DFT results

When the initial uptake of MoCl5 after the inhibitor dichlorodimethylsilane (100 Pa; a layer with a one-molecule gap in each cell wherever it stays) on bare W(110) vs. amorphous Si3N4 (4.3 nm⁻² NH2, 4.3 nm⁻² NH) (precursor pressure at the surface 10 Pa) is calculated with transition-state theory on r²SCAN+rVV10 (no better than guessing on published processes) (remark: this method missed its lab check on sticking probabilities; first steps on ideal surfaces, not a film's selectivity; one patch of a glass that a learned potential made; the slab has a lower form; this approach missed its lab check on selectivity; uptake on Si3N4 may be too low; uptake on W(110) may be too high), the log10 of the uptake rate on W(110) over that on Si3N4 (250 °C) is 5.3, the log10 of the uptake rate on W(110) over that on Si3N4 (400 °C) is 5.5 and the log10 of the uptake rate on W(110) over that on Si3N4 (550 °C) is 5.5.